crystal & space group & system & method & remark & result \\
\hline
LaIrGe & P4/nmm & - & PBEsol & - & electronic DOS in a window of about ±0.2 eV centered on the Fermi energy 0.743 states/eV per atom; G$_{Hill}$ 42.33 GPa; E$_{VRH}$ 107.7 GPa; c$_{11}$ 179.7 GPa; c$_{12}$ 79.58 GPa; c$_{13}$ 47.90 GPa \\
Au2AgCoIn2 & C2, monoclinic & - & r²SCAN & not the ground state & electronic DOS in a window of about ±0.2 eV centered on the Fermi energy 0.296 states/eV per atom; spin polarization P close to the Fermi level -18.69 %; largest atomic spin magnetic moment 2.040 μB \\
Y$_2$Si & Cmcm & - & LDA & - & electronic DOS in a window of about ±0.2 eV centered on the Fermi energy 0.688 states/eV per atom \\
Pd$_3$Au & I4/mmm & under biaxial strain of -2.25% in the (100) plane & HSE06 & - & electronic DOS in a window of about ±0.2 eV centered on the Fermi energy 0.812 states/eV per atom; average Fermi velocity 3.946 10⁵ m/s; energy relative to the unstrained structure -1.392 meV/atom; average of the two in-plane principal stresses (tension taken as positive) 0.207 GPa \\
Pt$_6$AuSb & Fm$\bar{3}$m & - & HISS & - & electronic DOS in a window of about ±0.2 eV centered on the Fermi energy 0.533 states/eV per atom \\
Sc$_3$CdGa$_2$ & P4/mmm & - & GAM & - & electronic DOS in a window of about ±0.2 eV centered on the Fermi energy 0.645 states/eV per atom \\
Co$_7$In & Fm$\bar{3}$m & at the lattice parameters of Rh$_7$In & PBEsol+SOC & - & electronic DOS in a window of about ±0.2 eV centered on the Fermi energy 1.873 states/eV per atom; largest atomic spin magnetic moment 1.915 μB; magnitude of the largest atomic orbital magnetic moment 0.128 μB \\
VWMoRu & F$\bar{4}$3m & - & PBEsol & - & electronic DOS in a window of about ±0.2 eV centered on the Fermi energy 0.958 states/eV per atom; average Fermi velocity 3.360 10⁵ m/s; G$_{Hill}$ 120.7 GPa; E$_{VRH}$ 317.7 GPa; c$_{11}$ 455.5 GPa; c$_{12}$ 203.1 GPa \\
Y$_2$PdCd & P4/mmm & - & HSE12s & - & electronic DOS in a window of about ±0.2 eV centered on the Fermi energy 0.559 states/eV per atom; average Fermi velocity 4.941 10⁵ m/s \\
Ga$_3$AlN$_3$Sb & R3m & - & r²SCAN & - & electronic DOS in a window of about ±0.2 eV centered on the Fermi energy 0.243 states/eV per atom \\
MgFeGa & I4mm & - & PBEsol+SOC & not the ground state & electronic DOS in a window of about ±0.2 eV centered on the Fermi energy 0.826 states/eV per atom; largest atomic spin magnetic moment 0.642 μB; magnitude of the largest atomic orbital magnetic moment 0.014 μB \\
Zr$_3$AlC$_2$N$_2$ & P3m1 & - & HISS+SOC & - & electronic DOS in a window of about ±0.2 eV centered on the Fermi energy 0.191 states/eV per atom \\
Ni$_7$Ge & Fm$\bar{3}$m & under biaxial strain of +1.2% in the (001) plane & optB88-vdW & - & electronic DOS in a window of about ±0.2 eV centered on the Fermi energy 1.331 states/eV per atom; spin polarization P close to the Fermi level -61.45 %; largest atomic spin magnetic moment 0.509 μB \\
Hf3Zr & Pm-3m & - & PBEsol & - & electronic DOS in a window of about ±0.2 eV centered on the Fermi energy 1.472 states/eV per atom; average Fermi velocity 4.127 10⁵ m/s; orientationally averaged unscreened plasma frequency 6.358 eV; (ρλ)_avg over directions 6.077 10⁻¹⁶ Ω m² \\
CrTiSi2C4 & P3m1 & - & BLYP & - & electronic DOS in a window of about ±0.2 eV centered on the Fermi energy 0.234 states/eV per atom; spin polarization P close to the Fermi level 18.00 %; largest atomic spin magnetic moment 1.946 μB \\
ReMoS$_3$Te & P3m1 & under an applied pressure of 3 GPa & r2SCAN+D3(BJ) & - & electronic DOS in a window of about ±0.2 eV centered on the Fermi energy 0.366 states/eV per atom \\